First-principles data

triclinic C₅₁H₃₃Cl₃O₄S₄ (P1), P = 2 GPa
functional: LDA
hole effective mass (harmonic mean over directions): 4.004 m_0

orthorhombic ordered Ba₀.₇₅Sr₀.₂₅O (Cmmm)
functional: r²SCAN
hole effective mass (harmonic mean over directions): 0.978 m_0